First-principles data

* Sr2CoTcO6 [I4/m, no. 87], (100) surface plane, 5.5 Å thick film: HSE06 (remark: not the ground state) CBM depth below vacuum 3.54 eV
* monoclinic AlNbO4 [C2/m, no. 12], (110) surface plane, 7.2 Å thick film: rVV10 CBM depth below vacuum 3.38 eV
* MgSn4Te5 [R-3m, no. 166], (11-20) surface plane, 8.8 Å thick film: revTPSS CBM depth below vacuum 3.81 eV
* Rb2Hg2SnI4 [I4/mmm, no. 139], (101) surface plane, 12.5 Å thick film: PBEsol CBM depth below vacuum 4.02 eV
* Sb2Te5 [C2/m, no. 12], two-dimensional crystal, 3 monolayers: MS-PBEl CBM depth below vacuum 4.40 eV
* ZnBi2O4 [C2/m, no. 12], (010) surface plane, 6.8 Å thick film: HSE12s+SOC CBM depth below vacuum 3.01 eV
* high-temperature La2WO6, (100) surface plane, 11.0 Å thick film: HSE06 CBM depth below vacuum 3.65 eV
* InRhF6 [C2/m, no. 12], two-dimensional crystal, 1-layer-thick film: HSE06+D3 CBM depth below vacuum 4.96 eV
* Cs2PoI6 [Fm-3m], (111) surface, 20.3 Å film: HSEsol CBM depth below vacuum 3.99 eV
* In4N3As [P3m1], (11-20) surface, 9.2 Å film: HISS CBM depth below vacuum 4.51 eV
* SrSn2Se3, slab cut parallel to the (010) plane, roughly 11 angstroms thick, using the ordered phase's crystallographic axes, outermost selenium atoms replaced by tellurium: PBEsol CBM depth below vacuum 3.93 eV
* MgSnZn2O4 [Cm, no. 8], (010) surface plane, 6.7 Å thick film: HSE06 CBM depth below vacuum 1.95 eV
* YScIn2N4 [I-4m2, no. 119], (100) surface plane, 4.7 Å thick film: vdW-DF3-opt1 CBM depth below vacuum 3.29 eV
* SrRhF6 [R-3m, no. 166], (11-20) surface plane, 10.8 Å thick film: HISS (remark: doubtful: this k-mesh is coarse for a metal) CBM depth below vacuum 7.79 eV
* Hg3SSe2 [Cc, no. 9], (010) surface plane, 19.3 Å thick film: PBEsol CBM depth below vacuum 5.23 eV
* Al2CO [I-42d, no. 122], (110) surface plane, 7.8 Å thick film: LDA CBM depth below vacuum 4.07 eV
* Cs2PoAt6 [Fm-3m], (111) surface, 20.7 Å film: r2SCAN CBM depth below vacuum 4.34 eV
* KNa2P [Fm-3m, no. 225], (110) surface plane, 12.7 Å thick film: vdW-DF-cx CBM depth below vacuum 2.72 eV
* NbW2AlN4 [P3m1, no. 156], (11-20) surface plane, 4.5 Å thick film: HSE06 CBM depth below vacuum 3.21 eV
* CdSe [P42/mnm, no. 136], (001) surface plane, 6.5 Å thick film: HSE06 CBM depth below vacuum 3.83 eV [observed: CdSe (P63mc): electron affinity = 4.95 eV (approximate value)]
* NaO2Cl [C2/c], (100) surface, 11.6 Å film: LDA CBM depth below vacuum 2.64 eV
* AgZn2GaS4, slab cut parallel to the (100) plane, ~11 Å thick ({110} of the parent tetragonal lattice): HSE06 CBM depth below vacuum 4.33 eV
* MoSTe [Pmmn, no. 59], two-dimensional crystal, 1-layer-thick film: MS-PBEl CBM depth below vacuum 3.81 eV
* ordered Sn0.8Ge0.2Te [I4, no. 79], (110) surface plane, 13.9 Å thick film: WC CBM depth below vacuum 3.69 eV
* SnN2 [Pa-3, no. 205], (001) surface plane, 12.7 Å thick film: PBEsol CBM depth below vacuum 3.94 eV
* In8Te2Se3S3, point defect Se_In^{0} (site 7 of 8) in a sheet, 32-atom supercell: vdW-DF2 (remark: doubtful: the cell, or its vacuum, may be too small for this result) CBM depth below vacuum 4.81 eV
* KBr2 [C2/m, no. 12], (010) surface plane, 7.4 Å thick film: HSEsol CBM depth below vacuum 3.51 eV
* CsK2At3 [P-3m1, no. 164], (10-10) surface plane, 18.1 Å thick film: LDA CBM depth below vacuum 2.62 eV
* MgZn2O3 [P-3m1, no. 164], (11-20) surface plane, 7.5 Å thick film: PBEsol CBM depth below vacuum 4.36 eV
* Rb3BAs2 [C2/c, no. 15], (110) surface plane, 13.0 Å thick film: PBEsol+D3 CBM depth below vacuum 1.07 eV
* ordered Na0.5Li0.5O [P63/mmc, no. 194], (11-20) surface plane, 4.9 Å thick film: HSE06 CBM depth below vacuum 0.99 eV
* SnSSe, point defect S_Se^{0} in a sheet, 24-atom supercell: HSE06 CBM depth below vacuum 5.02 eV